Computed values

[r2SCAN meta-GGA] Ga4Te3SSe2 [Cm]: energy of formation = -0.53 eV per atom
[LAK] Nb3Rh [Pm-3n]: energy of formation = -0.32 eV per atom
[rev-vdW-DF2] lithium gallium disulfide [I-42d]: energy of formation = -1.15 eV per atom
[DFT-LDA] Al2B4N5As [R3]: energy of formation = -0.98 eV per atom
[r2SCAN+SOC] Cd2HgZn3Se6 [P3m1]: energy of formation = -0.69 eV per atom
[r2SCAN+D3(BJ)-ATM] Hf3ZrN3 [R3m]: energy of formation = -1.69 eV per atom
[HSE06 hybrid DFT] HfTi5In2 [Cmmm]: energy of formation = -0.12 eV per atom
[optPBE-vdW] Ba2AgO2I [R-3m]: energy of formation = -2.12 eV per atom
[HSE06 hybrid DFT] NbNiGe [I4/mmm] (remark: doubtful: it includes the strain energy of another functional's geometry): energy of formation = -0.52 eV per atom
[r2SCAN+D3(BJ)+SOC] Ta3Zr5 [P4/mmm]: energy of formation = 0.19 eV per atom
[PET-OMAD-S (machine-learned potential)] SrPtSi3 [I4mm]: energy of formation = -0.73 eV per atom
[HSE06 hybrid DFT] TiHf2S4Se2 [P-3m1] (remark: doubtful: it includes the strain energy of another functional's geometry): energy of formation = -1.54 eV per atom
[r2SCAN+D3(BJ)] WMoSe2S2 [P1]: energy of formation = -0.86 eV per atom
[HSE06+D3(BJ)] SbInSe2Te [Cm]: energy of formation = -0.39 eV per atom
[r2SCAN meta-GGA] Mg2W3O8 [P63mc] (remark: doubtful: the cells may differ in a second way, such as a distortion that only some of them made, so their differences needn't come from the stated change): energy of formation = -2.38 eV per atom
[DFT (PBEsol)] Ta4Si2CN [P-3m1]: energy of formation = -0.66 eV per atom
[DFT (PBEsol)] Zr4NiCu [Cmmm]: energy of formation = -0.20 eV per atom
[AM05] Mn2AlSi [P4/mmm] (remark: doubtful: it includes the strain energy of another functional's geometry): energy of formation = -0.37 eV per atom
[SOGGA] Ca2Sn3 [Immm]: energy of formation = -0.57 eV per atom
[r2SCAN meta-GGA] Ta3Nb4 [I4/mmm]: energy of formation = 0.00 eV per atom
[rVV10] InGaSSe [Cm]: energy of formation = -0.58 eV per atom
[DFT-LDA] HfCr5Ga2 [P-4m2]: energy of formation = 0.02 eV per atom
[PET-OMAD-S (machine-learned potential)] Sr4Br7Cl [P-43m]: energy of formation = -2.30 eV per atom
[MACE-MPA-0 (machine-learned potential)] HfCuZn4 [P6/mmm]: energy of formation = -0.13 eV per atom
[r2SCAN meta-GGA] Mg3CdZn2O6 [P3m1]: energy of formation = -2.14 eV per atom
[HSE06 hybrid DFT] Sc3YAl8 [P3m1] (remark: doubtful: it includes the strain energy of another functional's geometry): energy of formation = -0.53 eV per atom
[r2SCAN meta-GGA] SrCaIr2Si2 [P4mm]: energy of formation = -0.84 eV per atom
[r2SCAN meta-GGA] SrPbBr3Cl [Pmm2]: energy of formation = -1.91 eV per atom
[HSE06 hybrid DFT] InGaSe2 [P21/m]: energy of formation = -0.53 eV per atom
[MACE-MPA-0 (machine-learned potential)] Ti3Ir2NiGa3 [P-62m]: energy of formation = -0.74 eV per atom
[r2SCAN meta-GGA] Cu2HgSnSeTe3 [Cm]: energy of formation = -0.22 eV per atom
[r2SCAN meta-GGA] LiCuSc2Se4 [I-42m]: energy of formation = -1.39 eV per atom